- Dy2O2Te(101) (I4/mmm) on a MgBr2(0001) (P-3m1) substrate: r2SCAN+rVV10 work per unit area to separate the interface into two free surfaces 0.312 J/m2, shortest nearest-neighbour distance across the interface 3.17 Å, dipole potential step across the interface 0.316 eV
- NdHg(110) (Pm-3m) on an AlSb(110) (F-43m) substrate: r2SCAN+rVV10 (remark: this method failed a lab check: work of separation) work per unit area to separate the interface into two free surfaces 1.46 J/m2
- AgScO2(11-20) (R-3m) on ZrO2(111) (Fm-3m), coincidence cell 2: r2SCAN+rVV10 with HSE06 band edges ΔEv (AgScO2 relative to ZrO2) 1.50 eV, ΔEc (AgScO2 relative to ZrO2) 0.0245 eV
- WSTe/MoS2 van der Waals heterostructure: HSE06 with r2SCAN's spin-orbit shift calculated bandgap of MoS2 2.07 eV, calculated bandgap of WSTe 1.65 eV
- Au(110) (Fm-3m) on a ZnWO4(010) (P2/c) substrate, coincidence cell 4: r2SCAN+rVV10 shortest nearest-neighbour distance across the interface 2.44 Å, dipole potential step across the interface 0.212 eV
- In0.6875Al0.3125As/In0.9375Al0.0625As0.5P0.5 on In0.75Al0.25As(001): HSE06 + SOC ΔEc (In0.9375Al0.0625As0.5P0.5 relative to In0.6875Al0.3125As) -0.101 eV, ΔEv (In0.6875Al0.3125As relative to In0.9375Al0.0625As0.5P0.5) 0.0854 eV, calculated bandgap of In0.6875Al0.3125As 0.938 eV, calculated bandgap of In0.9375Al0.0625As0.5P0.5 0.922 eV
- Ti3O(0001) (P-31c) on a HfTe2(0001) (P-3m1) substrate: r2SCAN+rVV10 work per unit area to separate the interface into two free surfaces 1.74 J/m2, shortest nearest-neighbour distance across the interface 2.66 Å, contact potential difference Φ(Ti3O) − Φ(HfTe2) -0.308 eV
- AlInN2(010) (Pmc21) [wurtzite (10-10)] covered by Mo3Te4(10-11) (R-3): r2SCAN+rVV10 with HSE06 band edges (remark: this method failed a lab check: a barrier's change between two metals on one substrate) n-type barrier height 1.15 eV, p-type barrier height 1.37 eV